Calculated properties

At the binary-encounter-Bethe (BEB) theory on G0W0 levels//ωB97X-D3(BJ) level, gaseous ZnPh2 (name: diphenylzinc) (remark: not checked against measurements) shows a total ionization cross section at an incident electron energy of 70 eV of 31.2 Å², a total ionization cross section at an incident electron energy of 100 eV of 30.4 Å², a total ionization cross section at an incident electron energy of 200 eV of 24.4 Å², a total ionization cross section at an incident electron energy of 500 eV of 14.6 Å² and a total ionization cross section at an incident electron energy of 1000 eV of 9.01 Å².

At the ωB97X-D3(BJ) level, the reactant complex of the gas-phase abstraction Co(tmeda)Cl2 + Cl → Co(CH3N(CH3)CH2CHN(CH3)CH3)Cl2 + HCl (triplet; tmeda: tetramethylethylenediamine) shows a C-H bond length (bond that breaks during the reaction) of 1.10 Å, a C–H Mayer BO (bond cleaved in the reaction) of 0.90, a Cl-H bond distance (bond that forms during the reaction) of 2.62 Å and a MBO of the Cl–H bond that forms in the reaction of 0.03.

At the r2SCAN on HSE06 geometries level, a Si_{Ga}-Ti_{Ga} pair in monoclinic gallium sesquioxide (q = +1, S = 1/2, at the Ga site with 4 O neighbors (avg. 1.84 Å) and the Ga site with 6 O neighbors (avg. 2.00 Å), approximately Cs symmetry) shows a total spin-up minus spin-down population of the Ga atoms of 0.04 electrons, a total spin-up minus spin-down population of the O atoms of 0.09 electrons, a total spin-up minus spin-down population of the Si atoms of 0.00 electrons and a total spin-up minus spin-down population of the Ti atoms of 0.87 electrons.

According to rev-vdW-DF2, the reaction CN* → C* + N* on Si-terminated HfSi(210) (axes b < c < a) (remark: the surface itself rearranges) has a breaking C-N bond distance at the TS of 1.95 Å, a magnitude of the imaginary vibrational wavenumber at the saddle point, slab kept rigid of 256 cm⁻¹, a Bader charge on the adsorbate in the transition state (net) of -3.18 e and a change in forward activation energy on including zero-point energy of -0.06 eV.

According to LAK on r2SCAN geometries, GaAlAs2 (P-4m2) with Zn on 6.25% of the Ga sites (6.8×10²⁰ cm⁻³) (ordered alloy, periodic array of neutral dopants, at the undoped r2SCAN lattice, no spin-orbit coupling) (remark: the same calculation in HSE06 missed its lab check) has an absorption-edge blueshift of 0.210 eV, an optical (conductivity) effective mass of holes of 0.509 m_e and an unscreened plasma frequency of 1.36 eV.

At the PBEsol on r2SCAN+rVV10 geometries level, a free-standing (001) slab of polar orthorhombic (Pca21) HfO₂ with 6 cation layers (polar axis c, each side gains 2 HCl for every 26 Å² cell, face names follow the film's polarization when cut) (remark: not checked against measurements; the film left that phase as it relaxed, and what it became depends on the search) shows a slab energy in excess of the bulk crystal and free HCl at 0 K, divided by the total area of both surfaces of -0.164 J/m² and an energy with respect to the bulk monoclinic (P21/c) phase and isolated HCl at 0 K of 15.4 meV per cation.

According to HISS, substitutional B on the Si site with added H near the SiO₂/Si(001) interface (at a depth of 0.6 Å in the Si from interface 1) (remark: one site in one model; not checked against measurements) has a defect passivation energy with chemical potentials set by H₂ molecules (Fermi energy at Si midgap, negative if exothermic) of -1.03 eV.

At the LC-ωPBE-D3(BJ)/SMD//B3LYP-D4 level, the aqueous etch step in which water breaks the Si-O bond of the Zr-silicate cluster SiF₃-OZr(OH)₃ with the aid of H₃PO₄ (1 M etchant, 3 more waters treated explicitly, associative channel) (remark: this method missed its lab check; includes the metal's uptake of water; the metal may hold too few waters; forms with a further bridge, which can be much lower, were left out) shows a ΔG of the product complex vs. separated reactants (25 °C) of -44.2 kJ/mol.

According to rev-vdW-DF2 on r2SCAN+rVV10 geometries, one Zr atom on free-standing pristine monolayer InSe (remark: not checked against measurements; may not be converged; the highest hop lies on one face, not in the crossing; a lower state that displaces an atom of the sheet isn't counted) has a permeation barrier across the sheet, referenced to the lowest-energy site of 1.80 eV.

According to RPBE on r2SCAN+rVV10 geometries, a short-circuited Mo(110)/wurtzite Al₀.₆₇Sc₀.₃₃N(0001)/Mo(110) capacitor (8 cation planes thick, ordered alloy with zigzag chains of the rarer cation, bcc Mo strained to fit the film, abrupt single-domain model, with Ta in place of the metal of the electrode's first plane at its top interface) (remark: not checked against measurements) has a ferroelectric modulation of the two-interface mean electron barrier (P↑ minus P↓) of 0.13 eV and an energy difference between the two polarisation directions (upward minus downward) of 0.19 J/m².

According to PBEsol, the band of the bend of OH bonded to Si (mixed with the Si-O stretch of OH bonded to Si; motion of the slab's own bonds; the higher in wavenumber of 2 such; one mode per cell) at the reacting site after the step Mo(CO)6 → Mo(CO)5* + CO on (101)-oriented alpha-cristobalite SiO₂ with 4.9 Q3 Si-OH surface sites per nm² (in-plane cell area of 1.6 nm²) (remark: such values missed their lab check in r2SCAN+rVV10; the product may have lower forms) has a harm. freq. of 982 cm⁻¹.

At the LAK ΔSCF on r2SCAN geometries level, an O atom (neighbours Zn at 1.90 Å (which has 4 O), Zn at 1.94 Å (5 O), In at 2.23 Å (5 O); 2.6 Å from the defect) at interstitial H (charge -1; as H on metal; nearest metals Zn at 1.6 Å, In at 2.0 Å, Zn at 2.7 Å, Zn at 2.8 Å and Zn at 3.1 Å) in amorphous indium gallium zinc oxide with an atomic ratio of In:Ga:Zn = 4:2:3 (remark: not checked against measurements; a learned potential made the glass; usually not the lowest form at this charge; includes a lasting rearrangement of the glass; without the cell's charged background, about 0.2 eV higher per unit of positive charge) shows a core-electron binding energy shift ΔCEBE of O 1s from the O mean in the defect-free film of -1.15 eV.

According to rev-vdW-DF2, the band of the C-H stretch of CH3 bonded to Si and W (mixed with the antisymmetric C-H stretch of CH3 bonded to N; the higher in wavenumber of 2 such; 2 modes per cell) at the reacting site after the step SiMe3(NMe2) → SiMe3* + NMe2* on pristine W(110) (in-plane cell area of 1.1 nm²) (remark: such values missed their lab check in r2SCAN+rVV10; the product may have lower forms) has a harmonic band position averaged over modes with intensities as weights of 2937 cm⁻¹.

According to r2SCAN+rVV10, an isolated slab with 5 metal-atom layers built from bulk non-polar Pbcn Hf₀.₅Zr₀.₅O₂ in the (111) orientation (indices based on a 4.9 × 5.7 × 5.2 Å unit cell, alternating Hf/Zr layers, 2 substitution(s) of 2 F for one O per 48 Å² on each side) (remark: not checked against measurements) has an ECN of cation layer 1 from the higher-vacuum-level face of 5.4, an ECN of cation layer 2 from the higher-vacuum-level face of 5.8, an ECN of cation layer 3 from the higher-vacuum-level face of 5.8, an ECN of cation layer 4 from the higher-vacuum-level face of 5.8 and an ECN of cation layer 5 from the higher-vacuum-level face of 5.3.

At the r2SCAN level, a S_{As}-V_{Ga} pair in ZB gallium monoarsenide (spin-polarized, total moment 1 μB at charge state -1 and 0 μB at charge state -2) shows a mass-weighted atomic displacement between the relaxed -1 and -2 charge states of 2.18 amu^½ Å and a largest atom displacement on changing charge state, -1/-2 of 0.09 Å.

At the r2SCAN level, Br impurity at the Sigma 3 (112) symmetric tilt boundary about [11̄0] in bcc Mo (one solute per 0.73 nm² of boundary area) (remark: not checked against measurements) shows a ΔE_seg,FS from substitutional bulk Mo, solute in as-cleaved position, negative if bound of -5.61 eV.

According to RPBE//rev-vdW-DF2, the surface reaction Si₃H₈(ads) → SiH₃SiH₂SiH₂(ads) + H(ads) on Ni/Si-terminated NiSi(111) initially covered with PF₃ at 2.6 per nm² (in-plane cell area 1.16 nm²) (remark: not checked against measurements; an adsorbed state may be short-lived) has a ΔE_rxn (species adsorbed separately) of -1.09 eV.

At the r2SCAN+rVV10 level, monoclinic (P21/c) HfO2 with Ba on 6.25% of the cation sites and Ta on 12.5% of the cation sites (stress-free, one quasi-random Hf26Ta4Ba2O64 cell) shows an effective CN of O of 3.1 and an average bond distance of O to its bonded neighbors of 2.106 Å.

At the HSE06 on r2SCAN geometries level, a Ga atom (bonded to 4 O; 3.26 Å from the defect) at an O vacancy holding one H (charge -1; as H on metal; the missing O was bonded to 3 In and 1 Zn; nearest metals In at 1.8 Å, In at 2.2 Å, Zn at 2.2 Å, In at 2.3 Å and Zn at 3.7 Å) in amorphous indium gallium zinc oxide with an atomic ratio of In:Ga:Zn = 2:1:2 (remark: such values missed their lab check; a learned potential made the glass; it may ionize in a larger cell; metals trap two of the electrons, and in HSE06 such forms are almost never as stable as charge +1) shows a ⁷¹Ga C_Q of 13.5 MHz.

At the rev-vdW-DF2 level, the band of the twist of CH2 bonded to C and Ru (mixed with the rock of CH2 bonded to C and Ru; the higher in wavenumber of 2 such; one mode per cell) at the reacting site after the step Ru(dmbd)(CO)3 → Ru(dmbd)(CO)2* + CO (dmbd = 2,3-dimethylbutadiene) on β-Si₃N₄(0001) with 6.0 NH₂/nm² and 6.0 NH/nm² (in-plane cell area of 1.5 nm²) (remark: not checked against measurements; the product may have lower forms) shows an infrared intensity per cell for polarization perpendicular to the surface of 0.4 km/mol.

According to r2SCAN+rVV10, a free-standing (010) slab of polar orthorhombic (Pca21) ZrO₂ with 6 cation layers (Y-doped in the outermost cation plane, 2 Zr replaced and 1 O removed per 2×1 cell of 54 Å², no adsorbates, polar axis c) (remark: not checked against measurements) has a mean effective coordination number (ECoN) of Y of 5.0, a mean Y–ligand bond length of 2.195 Å, an average atoms-in-molecules (AIM) charge on yttrium of 2.18 e, a min. Y–Y pair distance of 3.56 Å, a distance from the O vacancy to the nearest Y atom of 2.13 Å and a mean bond-vector change far from the dopant atoms of 0.02 Å.

According to DD-r2SCAN + one-dimensional multiphonon theory with HSE06 coupling, Ni on Ti's site in anatase TiO2 (space group I41/amd) (net spin 1 μB at charge +1 and 0 μB at charge 0) (remark: the same atoms are lower as another defect; a lower electronic state was found; other routes probably dominate; such values missed their lab check badly, and real capture can be far faster) has an electron trapping cross-section at 300 K, direct multiphonon mechanism, trap charge +1 before capture of 6.9e-23 cm².

According to HISS, interstitial Cu in alpha-Al2O3 (space group R-3c) (net spin 2 μB at charge +3 and 1 μB at charge +2) (remark: such values missed their lab check) has a reorganization energy in charge state +3, from the optimized geometry of charge state +2 of 1.29 eV, a S (q = +3, from the q = +2 geometry) of 17, an effective phonon energy at charge +3, +3/+2 configuration coordinate of 67 meV, a reorganization energy in charge state +2, from the optimized geometry of charge state +3 of 1.39 eV, a S (q = +2, from the q = +3 geometry) of 18 and an effective phonon energy at charge +2, +3/+2 configuration coordinate of 68 meV.

According to optB88-vdW//rev-vdW-DF2, the reaction CH3CH(CH)O* → CH3CHCH* + O* on Si/Ti-terminated C54-TiSi2(131) (axes a < b < c) (remark: not checked against measurements) has a ΔE_rxn (species adsorbed separately) of -1.42 eV.